{"compound": "ordered MoSe1.5Te0.5", "space_group": "#2", "method": "DFT (LDA)", "remark": "doubtful: it includes the strain energy of another functional's geometry", "formation energy [eV atom⁻¹]": -0.52}
{"compound": "Ta6WMo", "space_group": "I4/mmm", "system": "neutral W-on-Mo antisite, 32-atom cell, from the pure elements", "method": "DFT (PBEsol)", "defect formation enthalpy ΔHf [eV]": 0.20}
{"compound": "Cr4AlTe8 (001) surface", "space_group": "#216", "system": "11.1 Å film", "method": "HISS", "net spin moment [Bohr magnetons per atom]": 0.86}
{"compound": "NbRuGe", "space_group": "#187", "method": "DFT (r2SCAN)", "formation energy [eV atom⁻¹]": -0.41}
{"compound": "CuHg2InSe4", "space_group": "#8", "method": "DFT (PBEsol)", "remark": "without LO-TO splitting", "highest-frequency Γ mode without LO–TO splitting [1/cm]": 200}
{"compound": "Hf4NbC4", "space_group": "#87", "method": "TASK", "average DOS within approximately ±0.4 eV of the Fermi level [states/eV per atom]": 0.362}
{"compound": "Pt4B", "space_group": "R-3m", "system": "(0001) surface, 10.5 Å film", "method": "DFT (r2SCAN)", "average DOS within approximately ±0.2 eV of the Fermi level [states/eV per atom]": 0.669}
{"compound": "InAl6P7", "space_group": "#119", "system": "carbon-for-phosphorus substitution (site 1 of 4), 1 in 14", "method": "hybrid DFT (HSE06)", "computed widest DOS gap near the Fermi level EF [eV]": 1.911, "computed energy separation between the highest filled and lowest empty states [eV]": 0.000}
{"compound": "A15 Ti3Ir", "space_group": "Pm-3n", "system": "Mg substituting for Ir, 1 in 8", "method": "DFT (PBEsol)", "average DOS within approximately ±0.4 eV of the Fermi level [states/eV per atom]": 1.332}
{"compound": "Ba2PdCuN", "space_group": "P4/mmm", "method": "DFT (r2SCAN)", "average DOS within approximately ±0.4 eV of the Fermi level [states/eV per atom]": 0.254}
{"compound": "Ta2RuCoSi2 (11-20) surface", "space_group": "#166", "system": "5.9 Å film", "method": "DFT (r2SCAN)", "average DOS within approximately ±0.2 eV of the Fermi level [states/eV per atom]": 0.777}
{"compound": "Ru4PdSi5 (110) surface", "space_group": "#123", "system": "8.3 Å film", "method": "DFT (LDA)", "remark": "doubtful: it includes the strain energy of another functional's geometry", "surface energy γ [J/m^2]": 1.72}